Computed values

crystal  symmetry  case  method  remark  result
YBi2O4I  P4/mmm, No. 123  at 600 K  r2SCAN meta-GGA  -  a-axis phonon thermal conductivity κph 3.9 W m⁻¹ K⁻¹; lattice thermal conductivity along the b axis 3.9 W m⁻¹ K⁻¹; phonon thermal conductivity parallel to c 0.76 W m⁻¹ K⁻¹
O1-NiO2  P-3m1  at 600 K  r2SCAN+U+rVV10  -  a-axis phonon thermal conductivity κph 180 W m⁻¹ K⁻¹; lattice thermal conductivity along the b axis 180 W m⁻¹ K⁻¹; phonon thermal conductivity parallel to c 2.6 W m⁻¹ K⁻¹
φ-Mn3Al10  -  at 300 K  r2SCAN meta-GGA  metallic, and in good metals electrons carry most of the heat; the lattice part leaves out scattering by electrons, so may be too high  lattice thermal conductivity (kL) 6.0 W m⁻¹ K⁻¹; lattice thermal conductivity without isotope scattering 6.0 W m⁻¹ K⁻¹; lattice thermal conductivity at a crystallite size of 100 nm 4.4 W m⁻¹ K⁻¹; lattice thermal diffusivity 2.4 mm²/s; CV/V 2.47 MJ/(m³ K); anharmonic phonon line width in % of frequency (heat-capacity-weighted average) 0.83
CoMnCrO4  P4122, No. 91  at 300 K  r2SCAN+U  -  a-axis phonon thermal conductivity κph 17 W m⁻¹ K⁻¹; lattice thermal conductivity along the b axis 17 W m⁻¹ K⁻¹; phonon thermal conductivity parallel to c 15 W m⁻¹ K⁻¹
Bi2Ti4O11  C2/c  at 300 K  r2SCAN meta-GGA  -  lattice thermal conductivity (kL) 2.6 W m⁻¹ K⁻¹; lattice thermal conductivity without isotope scattering 2.6 W m⁻¹ K⁻¹; lattice thermal conductivity at a crystallite size of 100 nm 2.3 W m⁻¹ K⁻¹; lattice thermal diffusivity 1.0 mm²/s; CV/V 2.60 MJ/(m³ K); anharmonic phonon line width in % of frequency (heat-capacity-weighted average) 4.1
MnSc2CrO6  P21/c, No. 14  at 300 K  r2SCAN+U  -  lattice thermal conductivity (kL) 7.6 W m⁻¹ K⁻¹; lattice thermal conductivity without isotope scattering 7.6 W m⁻¹ K⁻¹; lattice thermal conductivity at a crystallite size of 100 nm 5.2 W m⁻¹ K⁻¹; lattice thermal diffusivity 2.5 mm²/s; CV/V 3.00 MJ/(m³ K); anharmonic phonon line width in % of frequency (heat-capacity-weighted average) 1.8
VSiO3  C2/c, No. 15  at 600 K  r2SCAN+U  -  lattice thermal conductivity (kL) 9.3 W m⁻¹ K⁻¹; lattice thermal conductivity without isotope scattering 9.3 W m⁻¹ K⁻¹; lattice thermal conductivity at a crystallite size of 100 nm 6.5 W m⁻¹ K⁻¹; lattice thermal diffusivity 2.7 mm²/s; CV/V 3.44 MJ/(m³ K); anharmonic phonon line width in % of frequency (heat-capacity-weighted average) 1.7
NaLuSiO4  Pnma  at 300 K  r2SCAN meta-GGA  -  a-axis phonon thermal conductivity κph 4.9 W m⁻¹ K⁻¹; lattice thermal conductivity along the b axis 7.4 W m⁻¹ K⁻¹; phonon thermal conductivity parallel to c 5.7 W m⁻¹ K⁻¹